Computed values

1. zinc-blende GaSb (#216), Sb-on-Ga antisite, energetically preferred configuration in each charge state: HSE06 (remark: not checked against measurements) principal value of the isotropic elastic dipole tensor, P, for q = +2 and E_F = E_VBM (positive = expansive) 6.8 eV
2. ZB InP, Tc-on-In substitution, energetically preferred configuration in each charge state: r2SCAN principal value of the isotropic elastic dipole tensor, P, for q = 0 (positive = expansive) -6.6 eV
3. cubic CdTe, Sn-on-Cd substitution, energetically preferred configuration in each charge state: HSE06 (remark: not checked against measurements) principal value of the isotropic elastic dipole tensor, P, for q = +1 and E_F = E_VBM (positive = expansive) 4.1 eV